First-principles data

ordered Mg0.5Cd0.5Se [I4_1/amd, #141] / PET-OMAD-S (machine-learned potential) / formation energy -0.85 eV per atom
Au3YP [P4mm, #99] / PET-OMat-S (machine-learned potential) / formation energy -0.52 eV per atom
C15b Ni4MgCa / DFT (r2SCAN) / formation energy -0.13 eV per atom
Sc3YS4 [Pm-3m, #221] / DFT (PBEsol) / formation energy -2.02 eV per atom